Computed values

formula	symmetry	system	method	result
TiMoIrO₉	#99	-	r²SCAN	atomic volume 13.8 Å³ per atom
ordered In₀.₅Sc₀.₅BN₂	#156	-	HSE03	E_onset (α = 10 μm⁻¹) 3.829 eV; optical reflectivity at a wavelength of 589 nm 20.93 %; refractive index at a wavelength of 589 nm 2.686; imaginary refractive index (589 nm) 0.017; refractive index at a wavelength of 193 nm 2.538; imaginary refractive index (193 nm) 1.159
Pb₂GeO₄	#139	-	HSE06	atomic volume 13.6 Å³ per atom
Ba₅Ga₅Sn	#187	+2.4% (0001) biaxial strain	HSE06	calculated band-gap energy 0.00 eV